Computed values

[DFT (r2SCAN)] Ga3AuLa (Cmcm, no. 63): quadrupole coupling size (Au) = 34.1 MHz, highest NQR line (Au) = 18.3 MHz
[DD-RSH-CAM] tetragonal TiBaO3 (P4mm, no. 99), H interstitial (H_i) (remark: By its imaginary polar vibration the perfect crystal would distort at 0 K, and these numbers are for the undistorted form): transition level below conduction band (+1/0) = 0.62 eV
[r²SCAN+SOC] Co5CrAs (P4/mmm, no. 123): magnetic anisotropy constant = -1.08 MJ/m³, magnetic anisotropy energy = -0.094 meV per magnetic atom
[DFT (r2SCAN)] Au2CuLi (P4/mmm, no. 123): field gradient's asymmetry (Au) = 0.16, quadrupole coupling size (Au) = 185 MHz, highest NQR line (Au) = 92.9 MHz
[DFT (r2SCAN)] Ag2Ba6O (Pc, no. 7): nearest neighbours (Ba–O) = 2.69 Å, nearest neighbours (Ba–Ag) = 3.39 Å
[r²SCAN+SOC] WGe2 (Pnma) (remark: The undoped crystal's own electrons and holes change the coefficient by 10 μV/K or more up to 10²¹ per cm³ at 300 K, up to 10²¹ at 600 K and up to 10²¹ at 900 K, and the second set's often at heavier doping and lower temperature too. Those values hang on the overlap, and on giving electrons and holes the same relaxation time. HSE06 gives these bands no gap): undoped Seebeck coefficient (c, 300 K) = -6 μV/K
[r²SCAN+rVV10 with HSE06 band edges] Ta2Cu3Tl3S8 (C2, no. 5), Mn atom occupying a Ta lattice site (Mn_Ta), in the growth that favours it most: formation energy with Fermi level in mid gap = 0.71 eV
[DFT (r2SCAN)] LiPbC2O6 (R-3, no. 148): formation energy = -1.51 eV per atom
[DFT (r2SCAN)] Nb3Mg deposited on SiO2 (remark: a learned potential made the glass): unrelaxed work of separation = 1.475 J/m²
[r²SCAN+SOC] PtYGe2 (Immm, no. 71), electrons as charge carriers (remark: The undoped crystal's own electrons and holes change the coefficient by 10 μV/K or more up to 10²¹ per cm³ at 300 K, up to 10²¹ at 600 K and up to 10²¹ at 900 K, and the second set's often at heavier doping and lower temperature too. Those values, of which some even have their sign reversed, hang on the overlap, and on giving electrons and holes the same relaxation time. HSE06 gives these bands no gap): Seebeck coefficient at 900 K (doping 1e+20 per cm³) = 7 μV/K
[DFT (r2SCAN)] TiNiPdPt (I-4m2): quadrupole coupling size (Ni) = 0.907 MHz, highest NQR line (Ni) = 0.454 MHz
[DFT (r2SCAN)] Zn2RuY8 (C2/m, no. 12): Curie Weiss temperature = 57 K
[DFT (r2SCAN)] Zn8IrMg3 (R3m, no. 160), iridium-193 Mössbauer spectra: quadrupole splitting (Ir) = -0.11 mm/s, field gradient Vzz (Ir) = -0.71 ×10²¹ V/m², field gradient's asymmetry (Ir) = 0.00
[r²SCAN+rVV10] SnRhBa2 (R3m, no. 160): field gradient Vzz (Rh) = 9.76 ×10²¹ V/m², field gradient's asymmetry (Rh) = 0.09, field gradient Vzz (Sn) = 14.4 ×10²¹ V/m², field gradient's asymmetry (Sn) = 0.04
[GW (G0W0 from HSE06)] AgHg2InS4 (Cm): calculated least direct gap = 1.06 eV
[DFT (r2SCAN)] Co8N (Fm-3m): colour CIELAB (b*) = 8, colour CIELAB (C*) = 9